compound & symmetry & functional & bulk modulus B$_{0}$ [GPa] & measured \\
\hline
PbBi2S4 & Pnma & r2SCAN & 34 & bulk modulus = 51 GPa (galenobismutite, single crystal, third-order Birch-Murnaghan fit to 20.9 GPa, X-ray diffraction under pressure) \\